r²SCAN gives Ga4AsP3 (P-43m) a closest Ga–P contact distance of 2.37 Å and a closest Ga–As contact distance of 2.42 Å.

r²SCAN gives the (001) surface of EuCo2As2 (I4/mmm) (ending in half a plane of Eu over As) a surface energy σ of 0.94 J/m^2.

HSE06 predicts that La on Ca's site in CaSc2TiO6 (R3) (remark: further charges may be stable) has a transition level ε(+/0) measured from the VBM of 4.22 eV and a transition level ε(+/0) measured down from the CBM of 0.99 eV.

HSE06 predicts that C on S's site next to O on S's site in 2H-MoS2 (P63/mmc) (remark: C_S–O_S(0) has its parts in two layers; shallow levels aren't counted) has an upper limit of the stable charge-state range of 0 e.

DD-RSH-CAM gives the Ba_C defect in 4H-silicon carbide (P6₃mc) (Wyckoff site 2b, x = 1/3, y = 2/3, z = 0.44) (remark: further charges may be stable) a transition level ε(+/0) measured from the VBM of 2.19 eV, a transition level ε(+/0) measured down from the CBM of 1.17 eV, a transition level ε(0/-) measured from the VBM of 2.53 eV, a transition level ε(0/-) measured down from the CBM of 0.82 eV, a transition level ε(-/2-) measured from the VBM of 2.80 eV and a transition level ε(-/2-) measured down from the CBM of 0.55 eV.

HSE06 predicts that the (021) face of TlCuHfS₃ (Cmcm) (outermost layer S, subsurface Hf, from the bulk band edges) has a VBM depth below vacuum of 5.86 eV.

r2SCAN+U gives the (310) face of Mg₃NiO₄ (Pm3̄m) (outermost layer half a plane of Mg₂O₂, subsurface MgO (out of MgNiO₂) and Mg₂O₂, from the bulk band edges) a CBM depth below vacuum of 1.27 eV.

r²SCAN gives the (100) surface of Mg3Cr2Al18 (Fd-3m) (ending in MgAl4 over 2 Al and, on the other side, ending in 2 Al over 4 Al) a mean E_surf of 1.19 J/m^2 and an isotropic part of the mean tensile surface stress of 1.3 N/m.

r2SCAN with HSE06 band edges gives the N_O defect in tetragonal yttrium niobate (remark: further charges may be stable) a FWHM at room temperature of the luminescence from electron capture by a centre of charge 0 of 0.70 eV.

HSE06 gives Li on In's site in ZnInGaO4 (R3m) a transition level ε(2+/+) measured from the VBM of 0.61 eV, a transition level ε(2+/+) measured down from the CBM of 2.43 eV, a transition level ε(-/2-) measured from the VBM of 1.15 eV and a transition level ε(-/2-) measured down from the CBM of 1.89 eV.

r²SCAN gives the (210) face of cubic perovskite barium bismuthate (outermost layer half a plane of BiO₂, subsurface BaO) a work function of 4.18 eV.

r²SCAN gives the (011) face of CaRuZn (Imma) (outermost layer half a plane of Zn, subsurface Ca) a work function of 2.74 eV.

HSE06 gives As vacancy in Sr3Si2As4 (C2/c) (site 8f at 0.24 0.43 0.25) (remark: further charges may be stable) a transition level ε(3+/+) measured from the VBM of 0.01 eV, a transition level ε(3+/+) measured down from the CBM of 1.49 eV, a transition level ε(+/0) measured from the VBM of 1.47 eV and a transition level ε(+/0) measured down from the CBM of 0.03 eV.

r2SCAN with HSE06 band edges gives the Moᵢ defect in rhombohedral yttrium oxyfluoride (R3̄m) (remark: further charges may be stable) a transition level ε(3+/2+) measured from the VBM of 2.22 eV, a transition level ε(3+/2+) measured down from the CBM of 4.43 eV, a transition level ε(2+/+) measured from the VBM of 4.01 eV, a transition level ε(2+/+) measured down from the CBM of 2.63 eV, a transition level ε(+/0) measured from the VBM of 5.44 eV and a transition level ε(+/0) measured down from the CBM of 1.20 eV.

HSE06 predicts that the (101) face of calcium tungstate (I4₁/amd) (outermost layer Ca, subsurface 2 O, from the bulk band edges) has a VBM depth below vacuum of 7.45 eV.

r²SCAN predicts that the (101) face of BaPd₂P₂ (P4/mmm) (outermost layer Pd, subsurface P) has a work function of 3.52 eV.

r²SCAN predicts that the (001) surface of BaCrN3 (P21/m) (ending in N over N and Ba) has a displacement of surface nitrogen atoms away from the middle of the slab of 0.00 Å.

r2SCAN+rVV10 with HSE06 band edges gives SrIn₂P₂ (P6₃/mmc) a Fermi-level limit for hole doping measured upward from the top of the valence band of -1.13 eV and an n-type doping limit below the CBM of -0.14 eV.

r2SCAN with HSE06 band edges predicts that Ti vacancy in Y4Ti3GeO14 (R-3m) (in the growth that favours it most) has an E_form at the VBM (q = +3) of 1.83 eV, an E_form at the VBM (q = +1) of 4.44 eV, an E_form at the VBM (q = 0) of 6.12 eV, an E_form at the VBM (q = -1) of 7.88 eV, an E_form at the VBM (q = -2) of 9.97 eV and an E_form at the VBM (q = -4) of 13.04 eV.

HSE06 predicts that the Ca_Hf–C_O complex in monoclinic hafnia (remark: the host may rearrange around C_O–Ca_Hf(+4)) has a transition level ε(4+/2+) measured from the VBM of 2.49 eV and a transition level ε(4+/2+) measured down from the CBM of 3.20 eV.

r²SCAN gives a neutral Zn vacancy in ZnAl2GeN4 (I-42m) (Zn-rich) a defect formation energy without geometry optimisation of 5.80 eV and a ΔM_tot of 2 Bohr magnetons.

r²SCAN predicts that a chemically disordered alloy of Ba₂Sn₀.₂₂₂Zr₀.₇₇₈O₄ (I4/mmm) has a mean nearest-neighbour Sn–O distance of 2.08 Å and a mean nearest-neighbour Zr–O distance of 2.10 Å.

r²SCAN predicts that a small electron polaron in Zn₂VN₃ (Cmc2₁) (remark: no self-trapped carrier was found) has a trapping energy of 0.00 eV.

r2SCAN+rVV10 with HSE06 band edges gives the Cr_Cd defect in HgCd₂Te₂Se (Cmc2₁) a transition level ε(+/0) measured from the VBM of 0.40 eV and a transition level ε(+/0) measured down from the CBM of 0.61 eV.